DFT results

MACE-MPA-0 (machine-learned potential) predicts that BaZn2Sb2 (P-3m1) has a volume of 29.7 Å³/atom. MACE-MPA-0 (machine-learned potential) predicts that Ca2AgGaN (P21/m) has a volume of 20.1 Å³/atom. PET-OMat-S (machine-learned potential) gives tetragonal Cu1 Pd2 (I4/mmm) a volume of 14.2 Å³/atom. DFT-PBEsol gives orthorhombic Mg2 O6 P1 Sb1 (Cmcm) a volume of 12.1 Å³/atom. DFT-HSE06 predicts that orthorhombic Fe1 Sb1 Te1 (Pnma) (remark: not the ground state; doubtful: it relaxed to a cell whose proportions differ from the given one's by over 8%) has a volume of 30.2 Å³/atom. PET-OMat-S (machine-learned potential) gives hexagonal Cr1 Rh2 (P63/mmc) a volume of 13.3 Å³/atom. DFT-r2SCAN gives tetragonal Al2 S4 Sr1 (I422) a volume of 23.6 Å³/atom. DFT-r2SCAN predicts that rhombohedral Hf3 Rh1 S6 (R-3) has a volume of 19.5 Å³/atom.